DFT results

Calculations on SiClCH3(ads) on NiSi2(111) with Si termination with rev-vdW-DF2 yield a net Bader charge on the adsorbate of 0.05 e, a work function change on adsorption (one adsorbate per 1.15 nm²) of 0.00 eV and a highest harmonic wavenumber of the adsorbate of 3036 cm-1.

With r²SCAN+rVV10, we obtain for MeSO3H adsorbed on Co(0001), with a full layer of H in fcc hollows (1.19 intact molecules per nm²) a net Bader charge on the adsorbate of -0.04 e, a work function change on adsorption of 0.75 eV and a magnitude of the adsorbate's Hirshfeld spin moment of 0.00 μB.

Calculations on atomic O adsorbed on amorphous HfO2 with 6.7 F per nm² (adsorbate surface density 0.84 × 10¹⁸ m⁻²) with r²SCAN+rVV10 (remark: one small patch, and a learned potential made the glass; the surface is metastable, as it has a lower form; a bond of the surface opens) yield a net Bader charge on the adsorbate of -0.68 e, a vacuum level shift on adsorption of 0.21 eV and a magnitude of the adsorbate's Hirshfeld spin moment of 0.00 μB.

With r²SCAN+rVV10, we obtain for NO2 on clean Cu(111) (1.14 intact molecules per nm²) a net Bader charge on the adsorbate of -0.63 e, a work function change on adsorption of 0.41 eV and a magnitude of the adsorbate's Hirshfeld spin moment of 0.00 μB.

With r²SCAN+rVV10, we obtain for HF adsorbed on Ge(111), with one H on each top Ge atom (coverage 0.80 per nm², intact) a net Bader charge on the adsorbate of -0.05 e and a vacuum level shift on adsorption of 0.24 eV.

With r²SCAN+rVV10, we obtain for DMAC on Si(110) with every top-layer Si atom capped by one H (0.80 intact molecules per nm²) a net Bader charge on the adsorbate of 0.00 e and a vacuum level shift on adsorption of 0.35 eV.

With r²SCAN+rVV10, we obtain for CF3I adsorbate on the (101) surface of α-cristobalite SiO2 with a single silanol coverage of 4.9 per nm² (0.61 intact molecules per nm²) a net Bader charge on the adsorbate of 0.02 e and a vacuum level shift on adsorption of -0.07 eV.

Calculations on adsorption system of TaBr5 on hydroxylated Al2O3(0001) (α phase), 15.3 bridging OH nm^-2 (0.73 intact molecules per nm²) with r²SCAN+rVV10 (remark: at best metastable, as a reacted form is lower in r2SCAN+rVV10; a bond of the surface opens) yield a net Bader charge on the adsorbate of -0.18 e and a vacuum level shift on adsorption of 1.90 eV.

Calculations on SiMe4 adsorbed on bare AlN(10-10) (1.08 intact molecules per nm²) with r²SCAN+rVV10 (remark: at best metastable, as a reacted form is lower in r2SCAN+rVV10) yield a net Bader charge on the adsorbate of -0.10 e and a vacuum level shift on adsorption of -0.96 eV.

Calculations on Ni(CO)3* on the Ni-terminated δ-Ni2Si(100) surface (axes b < a < c) with rev-vdW-DF2 yield a net Bader charge on the adsorbate of -0.58 e, a work function change on adsorption (one adsorbate per 1.05 nm²) of 0.61 eV and a highest harmonic wavenumber of the adsorbate of 1936 cm-1.

With r²SCAN+rVV10, we obtain for MeSH adsorbed on bare anatase TiO2(101) (0.86 intact molecules per nm²) a net Bader charge on the adsorbate of 0.11 e and a vacuum level shift on adsorption of -0.55 eV.

Calculations on AlMe2Cl adsorbed on bare WC(0001), ending in W (coverage 1.14 per nm², intact) with r²SCAN+rVV10 (remark: at best metastable, as a reacted form is lower in r2SCAN+rVV10) yield a net Bader charge on the adsorbate of -0.28 e and a work function change on adsorption of -0.66 eV.

With rev-vdW-DF2, we obtain for HF on C/Mo(110) at an C precoverage of 11.6 atoms/nm² (supercell area of 1.12 nm²) (remark: the surface itself rearranges; the layer rearranges into a lower form than its reference; an adsorbed state may be short-lived; the search may have missed a lower arrangement of the layer; may include a further rebuilding of the surface) a net Bader charge on the adsorbate of -0.06 e, a work function change on adsorption of 0.10 eV and a highest harmonic wavenumber of the adsorbate of 2898 cm-1.

Calculations on Ta((CH3)3CN)(N(CH3)2) adsorbed on Si-terminated TaSi2(10-12) with rev-vdW-DF2 yield a net Bader charge on the adsorbate of -0.36 e, a work function change on adsorption (one adsorbate per 1.53 nm²) of -1.00 eV and a highest harmonic wavenumber of the adsorbate of 3018 cm-1.

With rev-vdW-DF2, we obtain for Ru(CH2CHCHCH2)(CO) on the (0001) surface of ruthenium a net Bader charge on the adsorbate of -0.57 e, a work function change on adsorption (one adsorbate per 1.02 nm²) of -0.54 eV and a highest harmonic wavenumber of the adsorbate of 3052 cm-1.

Calculations on SiMe3(OMe) adsorbed on amorphous Si2N2O with 1.7 NH2, 3.4 OH and 3.4 NH per nm² (coverage 0.85 per nm², intact) with r²SCAN+rVV10 (remark: one small patch, and a learned potential made the glass; the surface is metastable, as it has a lower form) yield a net Bader charge on the adsorbate of 0.03 e and a vacuum level shift on adsorption of -0.58 eV.

Calculations on RuO4/a-Si3N4 (4.3 NH2 nm⁻², 4.3 NH nm⁻²) (0.86 intact molecules per nm²) with r²SCAN+rVV10 (remark: a lower magnetic state wasn't used; one small patch, and a learned potential made the glass; the surface is metastable, as it has a lower form; a bond of the surface opens) yield a net Bader charge on the adsorbate of -1.26 e, a vacuum level shift on adsorption of 1.22 eV and a magnitude of the adsorbate's Hirshfeld spin moment of 0.08 μB.

Calculations on CH3N(ads) on Al3Sc(111) with Al/Sc termination with rev-vdW-DF2 yield a net Bader charge on the adsorbate of -1.55 e, a work function change on adsorption (one adsorbate per 1.16 nm²) of -0.30 eV and a highest harmonic wavenumber of the adsorbate of 2984 cm-1.

With rev-vdW-DF2, we obtain for Mo(NH3)I on β-Mo2N(001) with both Mo and N atoms in the terminating layer a net Bader charge on the adsorbate of -0.05 e, a work function change on adsorption (one adsorbate per 1.08 nm²) of -0.77 eV and a highest harmonic wavenumber of the adsorbate of 3440 cm-1.

Calculations on W(OH)F4 on the (110) surface of tungsten with rev-vdW-DF2 yield a net Bader charge on the adsorbate of -1.29 e, a work function change on adsorption (one adsorbate per 1.14 nm²) of 0.39 eV and a highest harmonic wavenumber of the adsorbate of 3619 cm-1.

Calculations on adsorbed Si2H6 on the Si-terminated (111) surface of CoSi2 at a preadsorbed Si coverage of 16.1 atoms nm⁻² (supercell area of 1.12 nm²) with rev-vdW-DF2 yield a net Bader charge on the adsorbate of -0.05 e, a work function change on adsorption of -0.05 eV and a highest harmonic wavenumber of the adsorbate of 2140 cm-1.

Calculations on CCN adsorption on Si-terminated MnP-type RhSi(011), axes ordered b < a < c with rev-vdW-DF2 yield a net Bader charge on the adsorbate of -1.58 e, a work function change on adsorption (one adsorbate per 1.58 nm²) of 0.14 eV and a highest harmonic wavenumber of the adsorbate of 1815 cm-1.

With rev-vdW-DF2, we obtain for cyclo[CH2CH2CH2CH2CH] adsorbed on Mo/Si-terminated tetragonal MoSi2(110) a net Bader charge on the adsorbate of -0.62 e, a work function change on adsorption (one adsorbate per 1.25 nm²) of -0.52 eV and a highest harmonic wavenumber of the adsorbate of 3004 cm-1.

Calculations on BCl3 on free-standing single-layer h-BN (0.74 intact molecules per nm²) with r²SCAN+rVV10 yield a net Bader charge on the adsorbate of -0.01 e and a vacuum level shift on adsorption of 0.03 eV.